Task: estimate the LAK with a full core hole on r²SCAN geometries result for an O atom (neighbours Ga at 1.86 Å (which has 4 O), Ga at 1.87 Å (4 O), In at 2.23 Å (5 O)) in amorphous InGaZnO4 of low density (5.24 g/cm³) (defect-free, quenched sample 3, 1 eV broadening, energy scale calibrated to ZnO's measured peak) (remark: such values missed their lab check; a learned potential made the glass).
Answer: O K-edge absorption threshold (taken at a cross-section of 0.25 Mb) 532.49 eV, centroid energy of the O K-edge absorption spectrum between 528 and 548 eV 538.22 eV, energy position of peak 1 of 2 in the O K-edge X-ray absorption near-edge structure 534.0 eV and energy of the 2nd of 2 maxima in the oxygen K-edge X-ray absorption spectrum 535.7 eV